{"compound": "β-brass (CuZn)", "method": "DFT (PBE)", "density of states within about 0.4 eV of the Fermi level [states/eV per atom]": 0.250, "Drude plasma energy (mean over directions) [eV]": 9.585, "resistivity times mean free path, ρλ (mean over directions) [10⁻¹⁶ Ω m²]": 7.256}
{"compound": "NbCo3", "space_group": "P6_3/mmc", "system": "Ti_{Nb}, substitution level 1/6", "method": "rVV10", "remark": "doubtful: the average over energy may be far from the value at the Fermi level itself, and can even change the other way", "density of states within about 0.4 eV of the Fermi level [states/eV per atom]": 1.213}
{"compound": "SnGeC2", "space_group": "P21/m", "method": "RPBE", "density of states within about 0.4 eV of the Fermi level [states/eV per atom]": 0.063}
{"compound": "HfWC2", "space_group": "P-6m2", "method": "DFT-LDA", "density of states within about 0.4 eV of the Fermi level [states/eV per atom]": 0.565}
{"compound": "TaW2Si6", "space_group": "C2/m", "method": "DFT (PBEsol)", "density of states within about 0.4 eV of the Fermi level [states/eV per atom]": 0.227}
{"compound": "ZrTi3N4", "space_group": "Pm-3m", "system": "neutral V_{Ti}, cell size N_atoms = 32", "method": "WC", "density of states within about 0.4 eV of the Fermi level [states/eV per atom]": 0.404}
{"compound": "Sr2SnBiP2", "space_group": "P4mm", "method": "DFT (PBE)", "density of states within about 0.4 eV of the Fermi level [states/eV per atom]": 0.289, "shear modulus (Hill average) [GPa]": 21.90, "Young's modulus (Hill average) [GPa]": 55.86, "elastic constant C11 [GPa]": 68.92, "elastic constant C12 [GPa]": 42.32, "elastic constant C13 [GPa]": 14.47}
{"compound": "TaFeP", "space_group": "Pnma", "method": "DFT-LDA", "density of states within about 0.4 eV of the Fermi level [states/eV per atom]": 0.418}
{"compound": "RbAu4In6", "space_group": "P-6m2", "system": "Cu_{Au} (9-fold site), x_Cu = 12.5%", "method": "WC", "density of states within about 0.4 eV of the Fermi level [states/eV per atom]": 0.335}
{"compound": "Hf4TiC2N3", "space_group": "Cm", "system": "neutral N vacancy (site 1 of 3), 30-atom cell", "method": "r2SCAN meta-GGA", "density of states within about 0.4 eV of the Fermi level [states/eV per atom]": 0.248}
{"compound": "TiW2NiGe8", "space_group": "Pm", "method": "LAK", "density of states within about 0.4 eV of the Fermi level [states/eV per atom]": 0.301}
{"compound": "CSi5", "space_group": "Amm2", "method": "DFT (PBE)", "density of states within about 0.4 eV of the Fermi level [states/eV per atom]": 0.102, "highest zone-centre vibration of the computed cell [cm⁻¹]": 719.6}
{"compound": "TiTaCN", "space_group": "R3m", "system": "F_{C}, substitution level 1/7", "method": "r2SCAN meta-GGA", "density of states within about 0.4 eV of the Fermi level [states/eV per atom]": 0.356}
{"compound": "spinel trinickel tetrasulfide", "system": "Ga_{Ni} (6-fold site), x_Ga = 16.7%", "method": "SCAN", "density of states within about 0.4 eV of the Fermi level [states/eV per atom]": 0.526}
{"compound": "antimony (Sb)", "space_group": "C2/m", "system": "Sn_{Sb}, biaxial ε_∥ = -1% on (10-10), 12.5% Sn", "method": "PBE+SOC", "remark": "doubtful", "density of states within about 0.4 eV of the Fermi level [states/eV per atom]": 0.356}
{"compound": "TaNbC2", "space_group": "R-3m", "method": "DFT (PBEsol)", "density of states within about 0.4 eV of the Fermi level [states/eV per atom]": 0.336}